Calculated properties

Q: What does r²SCAN-D4/SMD//B3LYP-D4 with no outer waters give for the aqueous conversion of [Ti(H2PO4)(OH)(H2O)4]⁺ (octahedral, doublet, ligand bound by 1 phosphoryl O, protonated at phosphoryl O ×2) to [Ti(H2PO4)(OH)(H2O)3]⁺ (square pyramidal, doublet, ligand bound by 1 phosphoryl O, protonated at phosphoryl O ×2) (balanced by liquid water; ligand, in any protonation state: phosphate) (remark: not checked against measurements)?
A: The standard Gibbs energy change at 25 °C is 15.8 kJ/mol.